DFT results

GaRhMg [P31m, no. 157], point defect V_Rh^{×} (next to 6 Ga and 3 Mg), cell size N_atoms = 27 / HSEsol / D(E) averaged from about 0.4 eV below to about 0.4 eV above EF: 0.281 states/eV per atom
W2Nb2CN3 [P3m1, no. 156], point defect Bi_W (site 1 of 4), doped with 25% bismuth / SCAN+rVV10 / D(E) averaged from about 0.4 eV below to about 0.4 eV above EF: 0.267 states/eV per atom
Zr4GaC2P [P-6m2], Sn substituting for Ga, 1 in 4 / revTPSS / D(E) averaged from about 0.4 eV below to about 0.4 eV above EF: 0.381 states/eV per atom
Ti4CuGaN2 [P-6m2], neutral Cu interstitial, 32-atom cell / WC / D(E) averaged from about 0.4 eV below to about 0.4 eV above EF: 0.578 states/eV per atom
AuPt3Sr2Si4 [P-4m2, no. 115], point defect V_Si^{×} (site 2 of 3), cell size N_atoms = 40 / r2SCAN+SOC / D(E) averaged from about 0.4 eV below to about 0.4 eV above EF: 0.435 states/eV per atom
NiBa2SbO6 [Fm-3m, no. 225] / r2SCAN+SOC / D(E) averaged from about 0.4 eV below to about 0.4 eV above EF: 0.192 states/eV per atom
AlZnCa [C2/m, no. 12] / PBEsol / D(E) averaged from about 0.4 eV below to about 0.4 eV above EF: 0.478 states/eV per atom
AgAuPd6 [P4/mmm, no. 123], point defect V_Pd^{×} (next to 4 Ag and 8 Pd), cell size N_atoms = 32 / HSE06 / D(E) averaged from about 0.4 eV below to about 0.4 eV above EF: 0.719 states/eV per atom
AuBa2Si [R3m, no. 160], point defect Si_Au^{×}, cell size N_atoms = 28 / HSEsol / D(E) averaged from about 0.4 eV below to about 0.4 eV above EF: 0.478 states/eV per atom
ReNbS4 [P-1, no. 2] / r2SCAN / D(E) averaged from about 0.4 eV below to about 0.4 eV above EF: 0.303 states/eV per atom
Cu4AuHf [F-43m, no. 216] / optB88-vdW / D(E) averaged from about 0.4 eV below to about 0.4 eV above EF: 0.427 states/eV per atom
Mn2B [I4/mcm, no. 140] / r2SCAN / D(E) averaged from about 0.4 eV below to about 0.4 eV above EF: 0.925 states/eV per atom
CuCa2O3 [Immm, no. 71] / HISS / D(E) averaged from about 0.4 eV below to about 0.4 eV above EF: 0.085 states/eV per atom
YLaTe2O2 [Aea2, no. 41] / r2SCAN+rVV10 / D(E) averaged from about 0.4 eV below to about 0.4 eV above EF: 0.190 states/eV per atom
LaB2C [R-3m, no. 166], point defect V_La^{×} (3-fold site), cell size N_atoms = 48 / vdW-DF / D(E) averaged from about 0.4 eV below to about 0.4 eV above EF: 0.304 states/eV per atom
WOBr2I2 [C2/m], S substituting for Br, 10% S / optPBE-vdW / D(E) averaged from about 0.4 eV below to about 0.4 eV above EF: 0.343 states/eV per atom
YMg2Si2 [P4/mmm, no. 123] / PBEsol / D(E) averaged from about 0.4 eV below to about 0.4 eV above EF: 0.344 states/eV per atom
Ta2WMo2 [Fmm2] / r2SCAN / D(E) averaged from about 0.4 eV below to about 0.4 eV above EF: 0.597 states/eV per atom
Ag2Pd5 [C2/c, no. 15], point defect Pb_Ag, doped with 25% lead / r2SCAN+SOC / D(E) averaged from about 0.4 eV below to about 0.4 eV above EF: 0.930 states/eV per atom
Zr3HfBe8 [Fmmm, no. 69] / r2SCAN / D(E) averaged from about 0.4 eV below to about 0.4 eV above EF: 0.595 states/eV per atom / Be2Hf–Be2Zr mixing energy (P6/mmm endmembers as reference): 0.859 meV/atom
CoPtSi [P4/nmm] / rSCAN / D(E) averaged from about 0.4 eV below to about 0.4 eV above EF: 0.793 states/eV per atom
BaSbAs [P3m1] / HSE06 / D(E) averaged from about 0.4 eV below to about 0.4 eV above EF: 0.227 states/eV per atom
CoZr2Si [Pmc21, no. 26] / HSE06 / D(E) averaged from about 0.4 eV below to about 0.4 eV above EF: 0.622 states/eV per atom
CuSc6TeSe [P-6, no. 174] / HISS / D(E) averaged from about 0.4 eV below to about 0.4 eV above EF: 0.641 states/eV per atom
V6W5Mo [Immm] / r2SCAN+SOC / D(E) averaged from about 0.4 eV below to about 0.4 eV above EF: 0.889 states/eV per atom
Ni4ScLa [F-43m, no. 216], point defect Sc_La^{×}, cell size N_atoms = 24 / mBEEF / D(E) averaged from about 0.4 eV below to about 0.4 eV above EF: 0.694 states/eV per atom
BiSn3Sc2 [I41/amd, no. 141] / LDA / D(E) averaged from about 0.4 eV below to about 0.4 eV above EF: 0.481 states/eV per atom
Al2In4N3P3 [Cm, no. 8] / r2SCAN+SOC / D(E) averaged from about 0.4 eV below to about 0.4 eV above EF: 0.088 states/eV per atom
Au12Ge [Im-3, no. 204], point defect Cu_Au, on 1 of 24 sublattice sites / WC / D(E) averaged from about 0.4 eV below to about 0.4 eV above EF: 0.353 states/eV per atom
GaRhY [Pnma, no. 62] / r2SCAN+SOC / D(E) averaged from about 0.4 eV below to about 0.4 eV above EF: 0.575 states/eV per atom
Mo4W3Ta4 [C2/m, no. 12], point defect V_W^{×} (next to 4 Mo, 2 Ta and 2 W), cell size N_atoms = 44 / r2SCAN+D3(BJ)-ATM / D(E) averaged from about 0.4 eV below to about 0.4 eV above EF: 0.606 states/eV per atom
D019 Co3Mo, point defect Zn_Co, on 1 of 18 sublattice sites / PBEsol / D(E) averaged from about 0.4 eV below to about 0.4 eV above EF: 0.926 states/eV per atom / degree of spin polarisation around EF: -0.71 % / total spin moment per cell: 2.26 μB / maximum local spin moment: 0.348 μB